Computed values

flake-C10 adsorbed on Ir(211), flake-C10: two fused rings of six bare carbon atoms | rev-vdW-DF2 (remark: this method missed its lab check) | formation energy relative to CH<sub>4</sub>(g) and H<sub>2</sub>(g): 15.71 eV
In<sub>2</sub>O<sub>3</sub> in the amorphous phase, O atom (bonded to 4 In at 2.12 to 2.34 Å), quenched, defect-free, sample ID 3 | r2SCAN with semicore states (remark: such values missed their lab check; a learned potential made the glass) | ¹⁷O C_Q: 2.28 MHz